First-principles data

When tetragonal (P42/nmc) ZrO2 with Y on 12.5% of the cation sites and compensating vacancies on 3.12% of the O sites, with the dopants filling adjacent cation planes in turn, normal to the polar phase's a axis (fully relaxed Zr$_{28}$Y$_4$O$_{62}$ supercell) is calculated with r2SCAN+rVV10, the shortest lattice parameter of the pseudocubic cell is 5.112 Å, the middle pseudocubic lattice parameter is 5.140 Å and the longest cell edge in the pseudocubic setting is 5.174 Å.
We ran DFT (r2SCAN) on P42/nmc tetragonal HfO$_2$:(Sc,F), Sc on 3.12% of cation sites, F on 1.56% of anion sites (cell and ions relaxed to zero stress, single Hf$_{31}$ScO$_{63}$F SQS cell) (remark: not checked against measurements; the tetragonal cell has distorted in this method) and found that its shortest lattice parameter of the pseudocubic cell is 5.067 Å, its middle pseudocubic lattice parameter is 5.091 Å and its longest cell edge in the pseudocubic setting is 5.209 Å.
We ran hybrid DFT (HSE06) on P42/nmc tetragonal ZrO$_2$:(Al,F), Al on 6.25% of cation sites, F on 3.12% of anion sites (cell and ions relaxed to zero stress, single Zr$_{30}$Al$_2$O$_{62}$F$_2$ SQS cell) (remark: not checked against measurements) and found that its shortest lattice parameter of the pseudocubic cell is 5.062 Å, its middle pseudocubic lattice parameter is 5.068 Å and its longest cell edge in the pseudocubic setting is 5.213 Å.
When yttrium-doped tetragonal HfO$_2$ (P42/nmc) with a dopant cation fraction of 6.25%, compensating oxygen vacancies at a site fraction of 1.56% and the dopants filling neighboring cation planes one by one along the polar phase's c direction (fully relaxed Hf$_{30}$Y$_2$O$_{63}$ supercell) is calculated with DFT-LDA (remark: not checked against measurements), the shortest lattice parameter of the pseudocubic cell is 5.020 Å, the middle pseudocubic lattice parameter is 5.029 Å and the longest cell edge in the pseudocubic setting is 5.082 Å.
When P21/c HfO$_2$ with 6.25% of the cations replaced by In, charge-balanced by O vacancies at 1.56% site concentration (on a (001) polar-phase template at +2% epitaxial strain, in its own energetically favored orientation, one Hf$_{30}$In$_2$O$_{63}$ quasirandom configuration) is calculated with DFT (r2SCAN) (remark: not checked against measurements), the shortest lattice parameter of the pseudocubic cell is 5.135 Å, the middle pseudocubic lattice parameter is 5.140 Å and the longest cell edge in the pseudocubic setting is 5.353 Å.
We ran DFT (r2SCAN) on antipolar orthorhombic (Pbca) ZrO2 with Ba on 3.12% of the cation sites and compensating vacancies on 1.56% of the O sites (clamped to the polar phase's (111) plane at 0% biaxial strain, in its own lowest orientation, one quasi-random Zr31BaO63 cell) (remark: not checked against measurements) and found that its shortest lattice parameter of the pseudocubic cell is 5.065 Å, its middle pseudocubic lattice parameter is 5.133 Å and its longest cell edge in the pseudocubic setting is 5.299 Å.
We ran hybrid DFT (HSE06) on t-phase ZrO$_2$ (P42/nmc) with 6.25% Cd (cation-site basis) and 3.12% compensating O vacancies (O-site basis) (cell and ions relaxed to zero stress, single Zr$_{30}$Cd$_2$O$_{62}$ SQS cell) (remark: not checked against measurements; the tetragonal cell is distorted, and is tetragonal only on average) and found that its shortest lattice parameter of the pseudocubic cell is 5.110 Å, its middle pseudocubic lattice parameter is 5.111 Å and its longest cell edge in the pseudocubic setting is 5.168 Å.
When HfO$_2$:La,W (12.5 and 6.25 cat%, respectively) in the monoclinic P21/c phase (cell and ions relaxed to zero stress, single Hf$_{26}$La$_4$W$_2$O$_{64}$ SQS cell) is calculated with DFT (r2SCAN) (remark: not checked against measurements; the monoclinic phase is strongly distorted), the shortest lattice parameter of the pseudocubic cell is 5.141 Å, the middle pseudocubic lattice parameter is 5.213 Å and the longest cell edge in the pseudocubic setting is 5.497 Å.
When defective monoclinic HfO$_2$ (P21/c) containing non-charge-compensated O vacancies, 3.12% of O sites (fully relaxed Hf$_{32}$O$_{62}$ supercell) is calculated with DFT-LDA (remark: not checked against measurements), the shortest lattice parameter of the pseudocubic cell is 5.043 Å, the middle pseudocubic lattice parameter is 5.140 Å and the longest cell edge in the pseudocubic setting is 5.203 Å.
When antipolar orthorhombic (Pbca) HfO$_2$ doped with 9.38 cat.% Mg, charge-compensated by oxygen vacancies on 4.69% of the O sites (cell and ions relaxed to zero stress, single Hf$_{29}$Mg$_3$O$_{61}$ SQS cell) is calculated with DFT-LDA (remark: not checked against measurements), the shortest lattice parameter of the pseudocubic cell is 4.963 Å, the middle pseudocubic lattice parameter is 5.037 Å and the longest cell edge in the pseudocubic setting is 5.124 Å.
We ran r2SCAN+rVV10 on the P21/c phase of HfO$_2$ (polar-phase (111) in-plane lattice, ε$_∥$ = +1%, this phase in its lowest-energy epitaxial orientation) (remark: not checked against measurements) and found that its shortest lattice parameter of the pseudocubic cell is 4.909 Å, its middle pseudocubic lattice parameter is 5.065 Å and its longest cell edge in the pseudocubic setting is 5.279 Å.
When nitrogen-doped t-Hf$_{0.5}$Zr$_{0.5}$O$_2$ (P42/nmc), anion-site dopant fraction 9.38%, compensating oxygen-vacancy fraction 4.69% of O sites (cell and ions relaxed to zero stress, single Hf$_{16}$Zr$_{16}$O$_{55}$N$_6$ SQS cell) is calculated with hybrid DFT (HSE06) (remark: not checked against measurements), the shortest lattice parameter of the pseudocubic cell is 5.074 Å, the middle pseudocubic lattice parameter is 5.082 Å and the longest cell edge in the pseudocubic setting is 5.138 Å.
We ran r2SCAN+rVV10 on P21/c HfO$_2$ with 12.5% of the cations replaced by Cr, charge-balanced by O vacancies at 3.12% site concentration (cell and ions relaxed to zero stress, single Hf$_{28}$Cr$_4$O$_{62}$ SQS cell) (remark: not checked against measurements) and found that its shortest lattice parameter of the pseudocubic cell is 5.093 Å, its middle pseudocubic lattice parameter is 5.123 Å and its longest cell edge in the pseudocubic setting is 5.262 Å.
When P21/c Hf$_{0.5}$Zr$_{0.5}$O$_2$ with 18.8% of the cations replaced by Fe, charge-balanced by O vacancies at 4.69% site concentration (cell and ions relaxed to zero stress, single Hf$_{13}$Zr$_{13}$Fe$_6$O$_{61}$ SQS cell) is calculated with DFT-LDA (remark: not checked against measurements; an electronic state is unsure), the shortest lattice parameter of the pseudocubic cell is 5.062 Å, the middle pseudocubic lattice parameter is 5.094 Å and the longest cell edge in the pseudocubic setting is 5.224 Å.
We ran DFT (PBEsol) on Ge-doped monoclinic Hf$_{0.5}$Zr$_{0.5}$O$_2$ (P21/c) with 18.8% of cation sites substituted (cell and ions relaxed to zero stress, single Hf$_{13}$Zr$_{13}$Ge$_6$O$_{64}$ SQS cell) (remark: not checked against measurements; the monoclinic phase is strongly distorted) and found that its shortest lattice parameter of the pseudocubic cell is 5.064 Å, its middle pseudocubic lattice parameter is 5.070 Å and its longest cell edge in the pseudocubic setting is 5.343 Å.
We ran DFT-LDA on antipolar orthorhombic (Pbca) Hf0.5Zr0.5O2 with Gd on 3.12% of the cation sites, Sc on 3.12% of the cation sites and compensating vacancies on 1.56% of the O sites (stress-free, one quasi-random Hf15Zr15GdScO63 cell) (remark: not checked against measurements) and found that its shortest lattice parameter of the pseudocubic cell is 4.974 Å, its middle pseudocubic lattice parameter is 5.036 Å and its longest cell edge in the pseudocubic setting is 5.197 Å.
When polar orthorhombic (Pca21) Hf0.5Zr0.5O2 with Sc on 6.25% of the cation sites and compensating vacancies on 1.56% of the O sites (clamped to the polar phase's (111) plane at +3% biaxial strain, in its own lowest orientation, one quasi-random Hf15Zr15Sc2O63 cell) is calculated with DFT (PBEsol) (remark: not checked against measurements), the shortest lattice parameter of the pseudocubic cell is 5.094 Å, the middle pseudocubic lattice parameter is 5.115 Å and the longest cell edge in the pseudocubic setting is 5.296 Å.
We ran r2SCAN+rVV10 on Hf$_{0.5}$Zr$_{0.5}$O$_2$, o-phase, Pbca, antipolar (on a (001) polar-phase template at +1% epitaxial strain, in its own energetically favored orientation, one Hf$_{16}$Zr$_{16}$O$_{64}$ quasirandom configuration) (remark: not checked against measurements) and found that its shortest lattice parameter of the pseudocubic cell is 4.975 Å, its middle pseudocubic lattice parameter is 5.090 Å and its longest cell edge in the pseudocubic setting is 5.303 Å.
When Sc-doped polar orthorhombic ZrO$_2$ (Pca2₁) with Sc on 6.25% of cation sites and charge-compensating vacancies on 1.56% of O sites (on a (111) polar-phase template at -3% epitaxial strain, in its own energetically favored orientation, one Zr$_{30}$Sc$_2$O$_{63}$ quasirandom configuration) is calculated with DFT (PBEsol) (remark: not checked against measurements), the shortest lattice parameter of the pseudocubic cell is 5.005 Å, the middle pseudocubic lattice parameter is 5.038 Å and the longest cell edge in the pseudocubic setting is 5.177 Å.
We ran r2SCAN+rVV10 on t-phase ZrO$_2$ (P42/nmc) with 6.25% Y (cation-site basis) and 1.56% compensating O vacancies (O-site basis) (on a (001) polar-phase template at -2% epitaxial strain, in its own energetically favored orientation, one Zr$_{30}$Y$_2$O$_{63}$ quasirandom configuration) (remark: not checked against measurements) and found that its shortest lattice parameter of the pseudocubic cell is 4.975 Å, its middle pseudocubic lattice parameter is 5.139 Å and its longest cell edge in the pseudocubic setting is 5.175 Å.
When t-phase Hf$_{0.5}$Zr$_{0.5}$O$_2$ (P42/nmc) with 6.25% Al (cation-site basis) and 1.56% compensating O vacancies (O-site basis) (on a (111) polar-phase template at -1% epitaxial strain, in its own energetically favored orientation, one Hf$_{15}$Zr$_{15}$Al$_2$O$_{63}$ quasirandom configuration) is calculated with r2SCAN+rVV10 (remark: not checked against measurements; the tetragonal cell is distorted, and is tetragonal only on average), the shortest lattice parameter of the pseudocubic cell is 5.049 Å, the middle pseudocubic lattice parameter is 5.072 Å and the longest cell edge in the pseudocubic setting is 5.187 Å.
We ran DFT (PBEsol) on P21/c Hf$_{0.5}$Zr$_{0.5}$O$_2$ with 6.25% of the cations replaced by Er, charge-balanced by O vacancies at 1.56% site concentration (on a (001) polar-phase template at +2% epitaxial strain, in its own energetically favored orientation, one Hf$_{15}$Zr$_{15}$Er$_2$O$_{63}$ quasirandom configuration) (remark: not checked against measurements) and found that its shortest lattice parameter of the pseudocubic cell is 5.150 Å, its middle pseudocubic lattice parameter is 5.157 Å and its longest cell edge in the pseudocubic setting is 5.357 Å.
We ran DFT-LDA on tetragonal (P42/nmc) HfO2 with Al on 6.25% of the cation sites and compensating vacancies on 1.56% of the O sites (clamped to the polar phase's (001) plane at -1% biaxial strain, in its own lowest orientation, one quasi-random Hf30Al2O63 cell) (remark: not checked against measurements; the tetragonal cell is distorted, and is tetragonal only on average) and found that its shortest lattice parameter of the pseudocubic cell is 4.909 Å, its middle pseudocubic lattice parameter is 5.039 Å and its longest cell edge in the pseudocubic setting is 5.115 Å.
When monoclinic (P21/c) ZrO2 with Yb on 6.25% of the cation sites and compensating vacancies on 1.56% of the O sites (stress-free, one quasi-random Zr30Yb2O63 cell) is calculated with hybrid DFT (HSE06) (remark: not checked against measurements), the shortest lattice parameter of the pseudocubic cell is 5.166 Å, the middle pseudocubic lattice parameter is 5.210 Å and the longest cell edge in the pseudocubic setting is 5.332 Å.
We ran r2SCAN+rVV10 on Sn-doped monoclinic HfO$_2$ (P21/c) with 25% of cation sites substituted (cell and ions relaxed to zero stress, single Hf$_{24}$Sn$_8$O$_{64}$ SQS cell) (remark: not checked against measurements) and found that its shortest lattice parameter of the pseudocubic cell is 5.100 Å, its middle pseudocubic lattice parameter is 5.115 Å and its longest cell edge in the pseudocubic setting is 5.357 Å.
When antipolar Pbca ZrO$_2$ co-doped with 6.25% Gd and 3.12% Ti on the cation sublattice and charge-compensated by 1.56% vacancies on the O sublattice (cell and ions relaxed to zero stress, single Zr$_{29}$Gd$_2$TiO$_{63}$ SQS cell) is calculated with DFT (r2SCAN) (remark: not checked against measurements), the shortest lattice parameter of the pseudocubic cell is 5.077 Å, the middle pseudocubic lattice parameter is 5.104 Å and the longest cell edge in the pseudocubic setting is 5.282 Å.
We ran DFT (PBEsol) on antipolar orthorhombic (Pbca) ZrO$_2$ doped with 3.12 cat.% Mg, charge-compensated by oxygen vacancies on 1.56% of the O sites (on a (001) polar-phase template at +3% epitaxial strain, in its own energetically favored orientation, one Zr$_{31}$MgO$_{63}$ quasirandom configuration) (remark: not checked against measurements) and found that its shortest lattice parameter of the pseudocubic cell is 4.900 Å, its middle pseudocubic lattice parameter is 5.200 Å and its longest cell edge in the pseudocubic setting is 5.405 Å.
We ran DFT (r2SCAN) on the tetragonal polymorph of HfO$_2$ (P42/nmc) with 6.25% of its cation sites taken by Lu and 6.25% by Nb (cell and ions relaxed to zero stress, single Hf$_{28}$Lu$_2$Nb$_2$O$_{64}$ SQS cell) (remark: not checked against measurements) and found that its shortest lattice parameter of the pseudocubic cell is 5.074 Å, its middle pseudocubic lattice parameter is 5.083 Å and its longest cell edge in the pseudocubic setting is 5.207 Å.
We ran hybrid DFT (HSE06) on Ti-doped tetragonal ZrO$_2$ (P42/nmc) with 6.25% of the cation sites substituted (cell and ions relaxed to zero stress, single Zr$_{30}$Ti$_2$O$_{64}$ SQS cell) (remark: not checked against measurements) and found that its shortest lattice parameter of the pseudocubic cell is 5.066 Å, its middle pseudocubic lattice parameter is 5.068 Å and its longest cell edge in the pseudocubic setting is 5.216 Å.
We ran DFT (PBEsol) on P21/c HfO$_2$ with 18.8% of the cations replaced by Y, charge-balanced by O vacancies at 4.69% site concentration (cell and ions relaxed to zero stress, single Hf$_{26}$Y$_6$O$_{61}$ SQS cell) and found that its shortest lattice parameter of the pseudocubic cell is 5.172 Å, its middle pseudocubic lattice parameter is 5.197 Å and its longest cell edge in the pseudocubic setting is 5.313 Å.
When Gd,Ge-codoped t-ZrO$_2$ (P42/nmc) with 12.5% Gd and 6.25% Ge on the cation sublattice and 3.12% of O sites vacant for charge compensation (cell and ions relaxed to zero stress, single Zr$_{26}$Gd$_4$Ge$_2$O$_{62}$ SQS cell) is calculated with hybrid DFT (HSE06) (remark: not checked against measurements; the tetragonal cell is distorted, and is tetragonal only on average), the shortest lattice parameter of the pseudocubic cell is 5.108 Å, the middle pseudocubic lattice parameter is 5.151 Å and the longest cell edge in the pseudocubic setting is 5.168 Å.
When t-phase HfO$_2$ (P42/nmc) with 12.5% Gd (cation-site basis) and 3.12% compensating O vacancies (O-site basis) (on a (111) polar-phase template at +2% epitaxial strain, in its own energetically favored orientation, one Hf$_{28}$Gd$_4$O$_{62}$ quasirandom configuration) is calculated with DFT (PBEsol) (remark: not checked against measurements; the tetragonal cell is distorted, and is tetragonal only on average), the shortest lattice parameter of the pseudocubic cell is 5.153 Å, the middle pseudocubic lattice parameter is 5.156 Å and the longest cell edge in the pseudocubic setting is 5.161 Å.